Simulation summary

- (201) monoclinic YCuSe2 surface [No. 12], terminated by CuSe over Y: r²SCAN outer atoms move out from slab middle (Cu) -0.40 Å, outer atoms move out from slab middle (Se) 0.06 Å